DFT results

SrCuIn2Ge (I4mm, tetragonal) | SevenNet-l3i5 (machine-learned potential) | average volume per atom: 23.4 A^3/atom
Sc2NbZn (P4/mmm) | PBEsol | min. optical phonon freq. at Γ (imag. as negative): 118.9 1/cm
Zr2FeHg (P4/mmm, tetragonal) | HSE06 (remark: doubtful: it relaxed to a cell whose proportions differ from the given one's by over 8%) | magnetic moment: 0.21 μ_B/atom
TaW3Nb2 (Cmm2, orthorhombic), cell parameters taken from TaW3Mo2 | r2SCAN | nearest-neighbor distance averaged over all atoms: 2.715 Å | average distance from the Nb site to its first coordination shell: 2.904 Å
K5AuI3Br (Cm, monoclinic) | PET-OMAD-S (machine-learned potential) | formation energy per atom: -1.32 eV atom⁻¹
Rb2AgRhF6 (Fm-3m) | rev-vdW-DF2 | average volume per atom: 16.6 A^3/atom
MgCd2Te3 (Cmc21), -1.5% uniaxial strain along [001] | PBEsol (remark: doubtful) | one-third of the trace of the high-frequency dielectric tensor: 7.295 | isotropically averaged refractive index n(λ → ∞): 2.701
SiGe (P63mc, hexagonal), +1% (10-10) biaxial strain, out-of-plane dimension fixed | PET-MAD-S 1.6 (machine-learned potential) | strain energy: 2.655 meV atom⁻¹ | mean in-plane normal stress in the tension-positive convention: 1.903 GPa
Ga2AlB3N2Sb4 (Cm, monoclinic) | PET-MAD-S 1.6 (machine-learned potential) | average volume per atom: 17.9 A^3/atom
ScGaAl2N4 (P4mm), at 2 GPa | PBEsol | average volume per atom: 9.3 A^3/atom
Ba2AuO4 (I4/mmm) | r2SCAN | density of states within about 0.2 eV of the Fermi energy: 0.074 states/eV per atom
HfNbO4 (I41md, tetragonal) | r2SCAN | density of states within about 0.4 eV of the Fermi energy: 0.508 states/eV per atom
GeAlGaO4 (Cc) | MACE-MPA-0 (machine-learned potential) | G_VRH: 28.61 GPa | E_Hill: 73.24 GPa | ω_max(Γ) of the simulation cell: 912.1 1/cm | excess enthalpy over a mechanical mixture of Ama2 GeGa2O4 and Ama2 GeAl2O4: 3.276 meV atom⁻¹ | VRH Poisson's ratio: 0.280 | longitudinal sound velocity vl (polycrystalline): 5.053 km s⁻¹
YHBrI (P63mc) | r²SCAN+rVV10 | formation energy per atom: -1.76 eV atom⁻¹
Al2STe2 (Imm2, orthorhombic) | WC (remark: doubtful) | effective mass of electrons: 0.36 m_e
LaSr4 (R-3m) | r2SCAN | formation energy per atom: 0.11 eV atom⁻¹
AgZn2AlS3O (Cm) | PBEsol | G_VRH: 27.09 GPa | E_Hill: 73.21 GPa | ω_max(Γ) of the simulation cell: 670.0 1/cm | excess enthalpy over a mechanical mixture of I-42m AgZn2AlS4 and I-42m AgZn2AlO4: 35.58 meV atom⁻¹ | VRH Poisson's ratio: 0.351 | longitudinal sound velocity vl (polycrystalline): 5.163 km s⁻¹
Rb2N2F (C2/m, monoclinic) | LDA | average volume per atom: 19.6 A^3/atom
Sr3VPO8 (R3m, rhombohedral) | r²SCAN+D3(BJ)-ATM | formation energy per atom: -3.17 eV atom⁻¹
Y2Rh6BC (Fm-3m, cubic) | PBEsol | density of states within about 0.2 eV of the Fermi energy: 0.562 states/eV per atom | G_VRH: 89.24 GPa | E_Hill: 234.6 GPa | elastic stiffness c11: 371.0 GPa | elastic stiffness c12: 130.8 GPa | elastic stiffness c44: 73.03 GPa
La4Lu2O9 (P3m1) | HSE06+BSE | refractive index n at 589 nm with electron-hole interaction: 2.174
2H-tantalum disulfide, biaxially strained by +1.5% in the (0001) plane | rVV10 | density of states within about 0.2 eV of the Fermi energy: 0.880 states/eV per atom | strain energy: 6.780 meV atom⁻¹ | mean in-plane normal stress in the tension-positive convention: 3.543 GPa
NaRhS2 (P-3m1, trigonal) | r²SCAN+D3(BJ)-ATM | min. optical phonon freq. at Γ (imag. as negative): 137.7 1/cm | one-third of the trace of the high-frequency dielectric tensor: 9.615 | isotropically averaged refractive index n(λ → ∞): 3.101
AlGa3N2As2 (P3m1, trigonal) | r2SCAN | min. optical phonon freq. at Γ (imag. as negative): 55.27 1/cm